Simulation summary

## OH-terminated amorphous HfO2 (6.7 OH nm⁻²), PH3 adsorbed, 1.19 nm² cell
optB88-vdW//r²SCAN+rVV10 results
remark: not checked against measurements; one patch of a glass that a learned potential made
molecular E_ads, negative for exothermic adsorption: -0.60 eV

## wurtzite AlN doped with Sc (25% of all cation sites), with the dopants restricted to alternating c-planes, stress-free, Al36Sc12N48 cell, uniform polarization reversal through the layered hexagonal structure
PBEsol results
remark: the same calculation in r2SCAN+rVV10 missed its lab check; real films switch at far lower fields
intrinsic coercive field from the maximum slope of the switching path, forward: 16.3 MV/cm
ideal coercive field from the steepest point of the switching energy profile, backward: 16.2 MV/cm

## H at the Σ9 symmetric tilt boundary with GB plane (114) and tilt axis [1-10] in bcc Mo, most stable site, one solute atom per 0.84 nm²
r²SCAN results
distance from the H solute to the nearest Mo atom: 2.05 Å
Bader charge of the H solute: -0.45 e
Voronoi atomic volume of segregated H: 10.2 Å3

## first intermediate of aqueous Si-N bond cleavage by H2O, assisted by H3PO4, in Si(OH)2F-NHSiH3 (silicon nitride cluster model), 3 further explicit waters, etchant at 1 mol/L, associative path; at this point: adduct
B3LYP-D4/C-PCM results
distance between the central Si and the leaving N: 1.717 Å

## amorphous form of InGaZnO4, O atom (bonded to 2 In, 1 Ga and 1 Zn; 3.26 Å from the defect) at interstitial H (charge +1; as a hydroxyl; nearest metals Zn at 2.5 Å, Ga at 2.5 Å, In at 2.6 Å, In at 3.4 Å and In at 3.4 Å)
r²SCAN results
remark: not checked against measurements; a learned potential made the glass; without the cell's charged background, about 0.2 eV higher per unit of positive charge; with the core hole its sign may differ
O 1s binding energy shift without final-state effects, relative to the O average in the defect-free film: 0.17 eV
O 1s binding energy shift without final-state effects, relative to the same atom in the absence of the defect: 0.01 eV

## bare α-quartz SiO2(0001), closed by siloxane bridges, etch step (*O)4Si + HF(g) + HF(g) → (*O)3SiF + *OH + HF(g) (HF breaking the Si-O back bond, with a second HF as the proton's relay), 1.44 nm² cell
r²SCAN+rVV10 results
change in perpendicular dipole moment per cell from the starting surface to the end of the step (positive towards the vacuum, any evolved gas removed): -0.10 e Å

## α-gallium mononitride, nitrogen-hydrogen pair (N_i–H_i), in its lowest form at each charge
HSE06 results
remark: the pair may not be bound; not checked against measurements
(+2/+1) charge transition level above the VBM at -1.5% hydrostatic volume change: 0.022 eV
(+2/+1) charge transition level above the VBM at +1.5% hydrostatic volume change: 0.088 eV
ε(+2/+1) − E_VBM at +2% biaxial (001) strain: 0.129 eV
(+2/+1) charge transition level above the VBM at +1% strain under uniaxial stress along [100], most favorable defect orientation: 0.067 eV

## diamond cubic Si (Fd-3m), interstitial C next to interstitial C, charge -1, spin 1/2, about Cs symmetry
DD-PBE0 on HSE06 geometries results
integrated spin density summed over all C sites: 0.51 electrons
integrated spin density summed over all Si sites: 0.49 electrons

## bare Cu(111) slab, Mo atom (in C5MoO5; bonded to 5 C, and to 2 Cu of the surface) of the adsorbed product of the step Mo(CO)6 → Mo(CO)5* + CO*, coverage 1.14 per nm²
r²SCAN+rVV10 results
remark: the product may have lower forms
min. Mo-C bond distance: 1.99 Å
maximum Mo–C bond length: 2.06 Å
smallest r(Mo–Cu) to a substrate atom: 2.67 Å
length of the longest bond from molybdenum to surface copper: 2.68 Å
height h above the top non-H atom of the adsorbate-free slab: 2.3 Å

## surface-bound AlH2F on aluminum-terminated RuAl(100)
r²SCAN+rVV10//rev-vdW-DF2 results
remark: the same calculation in rev-vdW-DF2 missed its lab check
adsorption energy ΔE_ads (exothermic negative): -2.67 eV
reaction energy of formation from solid aluminum, gaseous HF and gaseous H2: -2.99 eV

## wurtzite GaN alloyed with Lu at 33.3% of the cation sites, (0001) film at 0% biaxial strain, one quasi-random Ga32Lu16N48 cell, single domain
PBEsol results
remark: not checked against measurements
e33: 1.71 C/m2
e31: -0.55 C/m2
e15: -0.28 C/m2
effective piezoelectric stress coefficient e31,f of a clamped film: -1.49 C/m2

## Cu2O(100) with bridging OH at an areal density of 5.6/nm², standing in for copper's native oxide, reaction O-H* + Hf(NMe2)4 → O-Hf(NMe2)3* + HNMe2 (Hf(NMe2)4 = tetrakis(dimethylamido)hafnium) at a full inhibitor layer of aniline (bound by aniline + OH* → C6H6N* + H2O; 4.2 per nm²), 1.43 nm² cell, gas at 10 Pa
transition-state theory on rev-vdW-DF2//r²SCAN+rVV10 results
remark: not checked against measurements; from a constrained structure, not a true saddle; with estimated vibrations
log10 of the forward rate constant from the adsorbed state (s⁻¹) at 250 °C: -35.8

## clean Si(001)-2×1, with one Sn atom just under the site, reaction PH3(g) → PH2* + H* (dissociative adsorption) at the two atoms of one dimer (bare Si and bare Si), 2.36 nm² cell
transition-state theory on r²SCAN+rVV10 results
remark: this method missed its lab check on barriers
log10 of the reaction rate per free site in s⁻¹ from the gas at 1 Torr and 800 °C: 4.7
log10 of the reaction rate per free site in s⁻¹ from the gas at 1 Torr and 1000 °C: 4.4

## β-Si3N4(10-10) with 0.8 HCl/nm² adsorbed on the bare surface, 1.32 nm² cell
r²SCAN+rVV10 results
remark: a rebuilt layer, which a real surface needn't reach
Ev of the slab's upper half relative to E_vac: -5.25 eV
lowest empty level of the top half of the slab, measured from vacuum: -3.14 eV

## W(110) (clean surface), reaction [C5H7O2]* + HfCpCl3 → Cl* + [C5H7O2]Hf(C5H5)Cl2* (HfCpCl3 = trichloro(cyclopentadienyl)hafnium) at a full inhibitor layer of acetylacetone (enol) (bound by Hacac → C5H7O2* + ½ H2; 2.7 per nm²), 1.48 nm² cell, gas at 10 Pa
transition-state theory on rev-vdW-DF2//r²SCAN+rVV10 results
remark: not checked against measurements; from a constrained structure, not a true saddle; the product can fall back, so it assumes a further step that takes 1 s; with estimated vibrations
common logarithm of the net per-site reaction rate in s⁻¹ at 150 °C, competition from other reactions ignored: -20.2
common logarithm of the net per-site reaction rate in s⁻¹ at 250 °C, competition from other reactions ignored: -17.3
common logarithm of the net per-site reaction rate in s⁻¹ at 350 °C, competition from other reactions ignored: -16.8

## CH2CHCHCH2* + O* → CH2CHCHCH* + OH* on Ru(0001)
harmonic transition-state theory on rev-vdW-DF2 results
remark: this method missed its lab check on barriers
log10(kf/s⁻¹) at 200 °C, per site at unit coverages: -1.2
log10(kf/s⁻¹) at 300 °C, per site at unit coverages: 1.3
log10(kf/s⁻¹) at 400 °C, per site at unit coverages: 3.1
log₁₀(k_−1/s⁻¹), reverse step, per site with θ = 1 for each reacting adsorbate, T = 300 °C: 4.6

## isolated neutral Be–Sr diatomic system, lowest electronic state found, relative to the separate atoms
scalar-relativistic r²SCAN results
remark: not checked against measurements
interatomic potential at 2.4 Å: 0.509 eV
interatomic potential at 2.6 Å: 0.134 eV
interatomic potential at 2.8 Å: 0.004 eV
interatomic potential at 3 Å: -0.205 eV

## hydroxylated monoclinic ZrO2(-111), with 4.5 bridging OH per nm², reaction [C4H10O3P]H* + Hf(NMe2)4 → [C4H10O3P]Hf(NMe2)3* + HNMe2 (Hf(NMe2)4 = tetrakis(dimethylamido)hafnium) at a full inhibitor layer of butylphosphonic acid (bound by BuPO3H2 + OH* → PC4H10O3* + H2O; 4.5 per nm²), 1.33 nm² cell, gas at 10 Pa
transition-state theory on rev-vdW-DF2//r²SCAN+rVV10 results
remark: not checked against measurements; a product has no bond to the surface, and might desorb; an unconfirmed saddle; other bonds change too; the reference layer relaxed to a lower form; with estimated vibrations
log10 of the reverse rate constant in s⁻¹ at 250 °C: 1.0

## gas-phase reaction NiCl2(NH3) → NiCl2 + NH3
a collision-limit estimate on CCSD(T)//PBE0-D3(BJ) results
remark: not checked against measurements; the program warned about an electronic state
log10 of the upper-bound first-order rate constant (s⁻¹) in the high-pressure limit at 200 °C: 1.6
log10 of the upper-bound first-order rate constant (s⁻¹) in the high-pressure limit at 300 °C: 4.1
log10 of the upper-bound first-order rate constant (s⁻¹) in the high-pressure limit at 400 °C: 5.9

## gaseous AlCl(NH2)2⁺, doublet, cation of: diamidochloroaluminium
ωB97X-D3(BJ) results
lowest spin population (Hirshfeld) on an individual amido ligand: 0.08
maximum Hirshfeld spin population (α − β) of one NH₂ fragment: 0.89

## intermediate in the aqueous cleavage of the Ga-O bond of Ga(OH)2(H2O)-OSn(OH)3 (a cluster model of an oxide of In, Ga, Zn or Sn, such as IGZO or ITO) by H2O2 (keeping its O-O bond), 3 further explicit waters, etchant at 1 mol/L, a path on which the metal first binds the new group; at this point: with the bond whole and a new group other than water on the metal
B3LYP-D4/C-PCM results
distance between the central Ga and the leaving O: 1.915 Å

## gas-phase reaction FeCpH(CO)2 → FeCpH(CO) + CO
ωB97M-V//PBE0-D3(BJ) results
remark: this method missed its lab check; unsure, as CCSD(T) disagrees
bond dissociation enthalpy at 298 K: 148.1 kJ mol⁻¹
reaction free energy at 298 K and 1 bar: 94 kJ mol⁻¹
reaction free energy at 500 K and 1 bar: 56 kJ mol⁻¹
reaction free energy at 700 K and 1 bar: 19 kJ mol⁻¹

## rhombohedral aluminium oxide (R-3c, #167), corundum-type structure, in shear on (0001) along [2-1-10], other stresses relaxed
r²SCAN results
shear modulus G at small strain: 151 GPa

## O vacancy with added NH near the interface of amorphous HfO2 on amorphous In3GaZn2O8, 0.5 Å into the amorphous In3GaZn2O8 from interface 1
HSE06 results
remark: one site in one model; the passivant doesn't stay bonded at the defect
M_tot (spin) for charge state +1: 1 Bohr magnetons
largest atomic Hirshfeld spin population, on N, charge state +1: 0.77 Bohr magnetons

## argutite (germanium oxide), copper on the germanium site (Cu_Ge), in its lowest form at each charge
r²SCAN results
remark: the supercell may bias an open shell's anisotropy; not checked against measurements
lowest eigenvalue of the elastic dipole tensor in charge state 0 (positive for lattice expansion): 1.1 eV
intermediate eigenvalue of the elastic dipole tensor in charge state 0 (positive for lattice expansion): 4.6 eV
largest principal value of the elastic dipole tensor in charge state 0 (positive for lattice expansion): 5.1 eV

## gaseous Rh(allyl)2⁺, singlet, cation of: bis(allyl)rhodium
ωB97X-D3(BJ) results
vibrational zero-point energy: 3.911 eV

## GaF3 in amorphous form, reaction Ga* + 3 F* + Hhfac(g) → Ga vacancy + GaF2(hfac)(g) + HF(g) at a top Ga atom (originally bonded to 5 F), 1.39 nm² cell
ωB97M-V//r²SCAN+rVV10 results
remark: r2SCAN+rVV10 missed its lab check on which materials etch; one site of one small amorphous model
overall ΔE per removed atom: 2.14 eV

## reaction IrF2* + H* → IrF* + HF* on Ir(211) precovered with 3.7 N per nm², 1.09 nm² cell
harmonic transition-state theory on RPBE//rev-vdW-DF2 results
log₁₀(k_−1/s⁻¹), reverse step, per site with θ = 1 for each reacting adsorbate, T = 300 °C: 6.2

## gas-phase reaction GaHF2⁻ → GaHF + F⁻
ωB97M-V//ωB97X-D3(BJ) results
remark: not checked against measurements
energy of dissociation at 0 K: 3.05 eV

## BaZrO3 crystallized in a perovskite lattice, (001) film at +3% biaxial strain, space group Ima2
PBEsol results
remark: not checked against measurements
calculated bandgap energy: 3.1 eV

## AlN(10-10) surface with each top-layer Al capped by one NH2 and each top-layer N by one H, band of the Al-N stretch of NH2 bonded to Al and Hf (one mode per cell) at the reacting site after the step N-H* + HfCl4 → N-HfCl3* + HCl, 0.9 nm² cell
r²SCAN+rVV10 results
remark: noisy force constants; the product may have lower forms; less sure, as it couples to atoms that were held
share of the assigned vibration in the band: 48 %

## CN adsorbed on Rh(111) precovered with 5.0 CH3C per nm², 1.01 nm² cell
optB88-vdW//rev-vdW-DF2 results
remark: the same calculation in rev-vdW-DF2 missed its lab check on clean surfaces
formation energy referenced to gas-phase CH4, NH3 and H2: 1.96 eV
adsorption energy relative to that on the clean surface (positive = destabilized): -0.22 eV